DFT results

Formula  Case  Theory  Remark  Result
isolated neutral Be–Sb atom pair  energies in the center-of-mass system, collision at zero impact parameter, lowest state found  scalar-relativistic LDA  not checked against measurements  distance of closest approach (at 1000 eV) 0.3711 Å; distance of closest approach (at 3000 eV) 0.2315 Å
isolated neutral Ga–Pd atom pair  energies in the center-of-mass system, collision at zero impact parameter, lowest state found  scalar-relativistic CCSD(T)  not checked against measurements  distance of closest approach (at 1 eV) 1.760 Å; distance of closest approach (at 3 eV) 1.684 Å; distance of closest approach (at 10 eV) 1.532 Å; distance of closest approach (at 30 eV) 1.338 Å; distance of closest approach (at 100 eV) 1.096 Å; distance of closest approach (at 300 eV) 0.856 Å
isolated neutral Li–Tl atom pair  energies in the center-of-mass system, collision at zero impact parameter, lowest state found  scalar-relativistic MP2  not checked against measurements; lacks spin-orbit coupling, which matters here  distance of closest approach (at 1 eV) 1.951 Å; distance of closest approach (at 3 eV) 1.692 Å; distance of closest approach (at 10 eV) 1.369 Å; distance of closest approach (at 30 eV) 1.079 Å; distance of closest approach (at 100 eV) 0.795 Å
isolated neutral Zn–Zn diatomic system  energies in the center-of-mass system, collision at zero impact parameter, lowest state found  scalar-relativistic LDA  not checked against measurements  distance of closest approach (at 1000 eV) 0.554 Å; distance of closest approach (at 3000 eV) 0.389 Å
an isolated pair of neutral Rb and Au atoms  lowest electronic state found, head-on collision, by centre-of-mass energy  scalar-relativistic ωB97M-V  not checked against measurements  distance of closest approach (at 1000 eV) 0.713 Å; distance of closest approach (at 3000 eV) 0.520 Å
isolated neutral Y–Ag atom pair  energies in the center-of-mass system, collision at zero impact parameter, lowest state found  scalar-relativistic Hartree-Fock  not checked against measurements  distance of closest approach (at 1000 eV) 0.683 Å; distance of closest approach (at 3000 eV) 0.4814 Å
isolated neutral F–Cu atom pair  energies in the center-of-mass system, collision at zero impact parameter, lowest state found  scalar-relativistic ωB97M-V  not checked against measurements  distance of closest approach (at 1 eV) 1.307 Å; distance of closest approach (at 3 eV) 1.259 Å; distance of closest approach (at 10 eV) 1.153 Å; distance of closest approach (at 30 eV) 0.999 Å; distance of closest approach (at 100 eV) 0.782 Å; distance of closest approach (at 300 eV) 0.580 Å
isolated neutral Xe–La atom pair  energies in the center-of-mass system, collision at zero impact parameter, lowest state found  scalar-relativistic CCSD(T)  not checked against measurements; less sure, as one determinant describes the pair poorly  distance of closest approach (at 100 eV) 1.380 Å; distance of closest approach (at 300 eV) 1.045 Å
isolated neutral Cr–Tl atom pair  energies in the center-of-mass system, collision at zero impact parameter, lowest state found  scalar-relativistic ωB97M-V  not checked against measurements  distance of closest approach (at 300 eV) 0.887 Å; distance of closest approach (at 1000 eV) 0.654 Å; distance of closest approach (at 3000 eV) 0.4706 Å
isolated neutral N–Hg atom pair  energies in the center-of-mass system, collision at zero impact parameter, lowest state found  scalar-relativistic PBE0  not checked against measurements  distance of closest approach (at 1000 eV) 0.4795 Å; distance of closest approach (at 3000 eV) 0.3208 Å
isolated neutral Na–Kr atom pair  energies in the center-of-mass system, collision at zero impact parameter, lowest state found  scalar-relativistic LDA  not checked against measurements  distance of closest approach (at 1000 eV) 0.466 Å; distance of closest approach (at 3000 eV) 0.3055 Å
isolated neutral Ba–La atom pair  energies in the center-of-mass system, collision at zero impact parameter, lowest state found  scalar-relativistic ωB97M-V  not checked against measurements  distance of closest approach (at 1000 eV) 0.751 Å; distance of closest approach (at 3000 eV) 0.538 Å
isolated neutral Rh–In atom pair  energies in the center-of-mass system, collision at zero impact parameter, lowest state found  scalar-relativistic r2SCAN  not checked against measurements  distance of closest approach (at 1 eV) 1.938 Å; distance of closest approach (at 3 eV) 1.852 Å; distance of closest approach (at 10 eV) 1.682 Å; distance of closest approach (at 30 eV) 1.472 Å; distance of closest approach (at 100 eV) 1.205 Å; distance of closest approach (at 300 eV) 0.949 Å
isolated neutral Ir–Bi atom pair  energies in the center-of-mass system, collision at zero impact parameter, lowest state found  scalar-relativistic Hartree-Fock  not checked against measurements; lacks spin-orbit coupling, which matters here  distance of closest approach (at 1 eV) 2.267 Å; distance of closest approach (at 3 eV) 2.106 Å; distance of closest approach (at 10 eV) 1.860 Å; distance of closest approach (at 30 eV) 1.612 Å; distance of closest approach (at 100 eV) 1.324 Å
isolated neutral He–Ag atom pair  energies in the center-of-mass system, collision at zero impact parameter, lowest state found  scalar-relativistic r2SCAN  not checked against measurements  distance of closest approach (at 1 eV) 1.715 Å; distance of closest approach (at 3 eV) 1.408 Å; distance of closest approach (at 10 eV) 1.125 Å; distance of closest approach (at 30 eV) 0.883 Å; distance of closest approach (at 100 eV) 0.632 Å; distance of closest approach (at 300 eV) 0.4439 Å
isolated neutral K–Sr atom pair  energies in the center-of-mass system, collision at zero impact parameter, lowest state found  scalar-relativistic Hartree-Fock  not checked against measurements  distance of closest approach (at 1 eV) 3.178 Å; distance of closest approach (at 3 eV) 2.466 Å; distance of closest approach (at 10 eV) 1.900 Å; distance of closest approach (at 30 eV) 1.502 Å; distance of closest approach (at 100 eV) 1.114 Å; distance of closest approach (at 300 eV) 0.822 Å